Simulation summary

* (110) ZnF2 surface, ligand transfer F* + BBr3 → Br* + BFBr2, which hands Br to a top Zn atom (originally bonded to 5 F), cell area 1.65 nm²: rev-vdW-DF2//r²SCAN+rVV10 (remark: not checked against measurements) energy of the most strongly bound state found (relative to the separated reactants) -1.78 eV
* amorphous HfO2 (6.7 OH per nm²) after substitution of Br for OH at 1.7 per nm², recoil ejection of HfBr from the surface, HfBr with 5 Hf-O bonds to the surface given a translational kick straight out along the normal, its Hf starting 2.58 Å under the highest atom, in a 1.19 nm² cell at 0 K: r²SCAN molecular dynamics (remark: not checked against measurements; may be off, as the trajectory didn't conserve energy well; a learned potential made the glass; the threshold for a recoil of one of its atoms alone could be quite different) threshold recoil energy (at which the Hf leaves as HfBrO(OH)2) 16.2 eV
* a-ZrO2/a-Al2O3 stack, Zr atom (bonded to 5 O at 2.05 to 2.14 Å; 2.5 Å from the defect's centre; 0.9 Å into the amorphous ZrO2 from the interface) at an O vacancy (charge -1; spin moment 1 μB; 1.9 Å into the amorphous ZrO2 from the interface) in a stack: PBEsol ΔSCF on HSE06 geometries (remark: atoms' shifts narrowly missed their lab check; one small model of the interface) initial-state part of the Zr 3d shift (relative to the same atom without the defect) -0.84 eV
* cubic Y2O3 (Ia-3), F on O's site next to Zr on Y's site, charge -1, spin 1/2, on the Y site with 6 O at a mean 2.28 Å, about C1 symmetry, nucleus: Y with 6 O at 2.24 to 2.38 Å, 3.71 Å from the atom with the most spin: HSE net spin on the atom (in its Voronoi cell) 0.133 electrons, net s spin on the atom (in its PAW sphere) 0.005 electrons, net p spin on the atom (in its PAW sphere) 0.021 electrons, net d spin on the atom (in its PAW sphere) 0.061 electrons, net f spin on the atom (in its PAW sphere) 0.005 electrons
* amorphous In-Ga-O with In:Ga = 1:2, Ga atom (bonded to 5 O; to 4 O without the defect; 3.91 Å from the defect) at interstitial H (charge -1; as H on metal; nearest metals Ga at 1.7 Å, In at 1.9 Å, Ga at 3.0 Å, Ga at 3.3 Å and In at 3.3 Å): r²SCAN (remark: not checked against measurements; a learned potential made the glass; usually not the lowest form at this charge; without the cell's charged background, about 0.2 eV higher per unit of positive charge; with the core hole its sign may differ) initial-state Ga 1s binding-energy shift (relative to its element's mean in the defect-free film) -0.20 eV, initial-state Ga 1s binding-energy shift (relative to the same atom without the defect) -0.15 eV
* amorphous In-Ga-Zn oxide (In:Ga:Zn = 3:1:1), Ga atom (neighbours O at 1.86, 1.90, 1.93, 2.00 and 2.05 Å; nearest metal In at 3.10 Å), defect-free, quenched sample 5: r²SCAN (remark: not checked against measurements; a learned potential made the glass) initial-state Ga 1s binding-energy shift (relative to its element's mean in the defect-free film) 0.09 eV
* In-Ga-Zn oxide (amorphous, 1:4:1 metal atomic ratio), O atom (bonded to 2 In and 2 Zn at 2.01 to 2.20 Å), quenched sample no. 8, free of defects: r²SCAN (remark: such values missed their lab check; a learned potential made the glass) quadrupole coupling C_Q of ¹⁷O 2.08 MHz, field-gradient asymmetry η 0.35
* ScAl (Pm-3m), Mo migration by the vacancy mechanism, on Al's site, paired with a vacancy of Al, rich limits set by the pure elements or spontaneous vacancies, ignoring other compounds: r²SCAN (remark: this method missed its lab check; the whole cell distorts, so it may depend on the cell's size; an upper bound; diffusion in real samples may be far faster) activation energy of diffusion with equilibrium vacancies (Sc-rich) 3.52 eV, activation energy of diffusion with equilibrium vacancies (Al-rich) 4.51 eV
* InAl3As4 (P-43m), Ar at an interstitial site, chemically ordered alloy: r²SCAN with HSE06 band edges (remark: the carriers may be the host's own; a lower state may be missing; a charge may not be stable) transition level above valence band (+2/0) 0.28 eV, transition level below conduction band (+2/0) 1.87 eV
* monoclinic ZrO2 (P21/c), Li on Zr's site, charge -3, C1 symmetry, atom: the defect's Li, with 4 O as neighbours: HSE06 at r²SCAN's lattice single-atom (Einstein) wavenumber (stiffest axis, with all other atoms held) 383 cm-1
* Ir(acac)(CO)2 adsorbed on Ir(211) precovered with 7.7 NH per nm², 1.82 nm² cell, acac: acetylacetonate: rev-vdW-DF2 (remark: this method missed its lab check on clean surfaces; it may split as it lands) adsorption energy (negative if bound) -2.18 eV, change in adsorption energy from the clean surface (positive if weaker) 2.17 eV
* aqueous conversion of [Ni(C2H3O2)3(H2O)3]⁻ (octahedral, triplet, ligand bound by 3 carboxyl O) to [Ni(C2H3O2)3(H2O)]⁻ (octahedral, triplet, ligand bound by 5 carboxyl O), balanced by liquid water; ligand, in any protonation state: acetate: r²SCAN-D4/SMD//B3LYP-D4 with no outer waters (remark: not checked against measurements) standard Gibbs energy change at 25 °C -2.6 kJ/mol